DFT results

According to WC, Lu2Si2O7 in C2/m (at 4.5 GPa) has a hole effective mass mh* harmonically averaged over directions of 2.551 m_e.
At the DFT-PBEsol level, CaBi2O6 in P-31m (remark: doubtful) shows a hole effective mass mh* harmonically averaged over directions of 3.524 m_e.
According to GLLB-SC, AlGa2N3 in Cmc21 has a hole effective mass mh* harmonically averaged over directions of 0.578 m_e.
According to rev-vdW-DF2, PtZrS3Se in No. 6 has a hole effective mass mh* harmonically averaged over directions of 0.844 m_e and a median photon energy hν for optical transitions of 2.820 eV.
At the DFT-PBEsol level, Li2CdTe2 in P21/m (at 0.5 GPa) shows a hole effective mass mh* harmonically averaged over directions of 0.339 m_e.
At the DFT-r2SCAN level, wurtzite MgO in No. 186 shows a hole effective mass mh* harmonically averaged over directions of 1.096 m_e.
According to DFT-r2SCAN, Sn2Li4S5O in No. 8 has a hole effective mass mh* harmonically averaged over directions of 1.081 m_e.
At the GLLB-SC level, Nb2LiKS6 in No. 146 (under biaxial strain of +3% in the (10-10) plane, other dimensions fixed) shows a hole effective mass mh* harmonically averaged over directions of 0.912 m_e.
According to optB88-vdW, Bi2Sc2Sb2Te9 in No. 8 has a hole effective mass mh* harmonically averaged over directions of 0.261 m_e.
According to DFT-PBEsol, LaAsO4 in I41/amd (on the lattice of LaVO4) (remark: doubtful) has a hole effective mass mh* harmonically averaged over directions of 1.744 m_e.
According to DFT-PBEsol, KAg3ZrSe2S2 in Cmm2 (+2% biaxial strain in the (001) plane) has a hole effective mass mh* harmonically averaged over directions of 0.724 m_e, an energy relative to the unstrained structure of 4.091 meV per atom and a mean in-plane normal stress in the tension-positive convention of 1.288 GPa.
According to DFT-r2SCAN, Bi4ZnMgSe8 in No. 160 has a hole effective mass mh* harmonically averaged over directions of 0.531 m_e.
At the WC level, SnPb2O4 in No. 139 (3 GPa) (remark: doubtful) shows a hole effective mass mh* harmonically averaged over directions of 0.651 m_e.
At the MS2 level, B6As in No. 166 ([0001]–[11-20] shear strain: +2.25%) shows a hole effective mass mh* harmonically averaged over directions of 0.577 m_e, an energy relative to the unstrained structure of 2.721 meV per atom and a τ of 4.221 GPa.
According to PBEsol+D3(BJ), Cd4PbS5 in No. 44 has a hole effective mass mh* harmonically averaged over directions of 2.020 m_e.
At the DFT-r2SCAN level, Lu2YLa3O9 in No. 156 ((10-10) plane strained biaxially by -1%) (remark: doubtful) shows a hole effective mass mh* harmonically averaged over directions of 3.864 m_e.
At the rVV10 level, C4H7N3Se2 in No. 14 (remark: doubtful: the cells may differ in a second way, such as a distortion that only some of them made, so their differences needn't come from the stated change) shows a hole effective mass mh* harmonically averaged over directions of 0.875 m_e.
At the DFT-PBEsol level, Sr2Ge3S8 in No. 12 (remark: doubtful) shows a hole effective mass mh* harmonically averaged over directions of 0.957 m_e.
According to DFT-r2SCAN, Cd2Li2RbCsTe4 in No. 21 has a hole effective mass mh* harmonically averaged over directions of 0.591 m_e, a G_VRH of 11.25 GPa, a polycrystalline Young's modulus (Hill) of 28.35 GPa, a polycrystalline Poisson's ratio ν (Hill average) of 0.260 and a speed of sound (longitudinal, polycrystalline) of 2.696 km s⁻¹.
According to DFT-r2SCAN, Bi4SnS7 in No. 8 (uniaxial strain ∥ [100]: -3%) has a hole effective mass mh* harmonically averaged over directions of 0.359 m_e, an energy relative to the unstrained structure of 2.667 meV per atom and a σ_uniaxial (tensile > 0) of -1.045 GPa.
At the BLYP+D3(BJ) level, Al3AuO6 in P-1 (at 2 GPa) shows a hole effective mass mh* harmonically averaged over directions of 2.078 m_e.
At the DFT-r2SCAN level, Sc2GeS4 in No. 227 shows a hole effective mass mh* harmonically averaged over directions of 0.444 m_e, a G_VRH of 9.16 GPa, a polycrystalline Young's modulus (Hill) of 26.20 GPa, a stiffness matrix element C11 of 80.38 GPa and a stiffness matrix element C12 of 54.07 GPa.
According to rev-vdW-DF2, PbTe in No. 63 has a hole effective mass mh* harmonically averaged over directions of 0.173 m_e. Measurements on PbTe (Fm-3m) find a hole mass of 0.2 m_e (overall value).
According to DFT-PBEsol, CsBH2F2 in No. 1 (remark: doubtful) has a hole effective mass mh* harmonically averaged over directions of 8.489 m_e.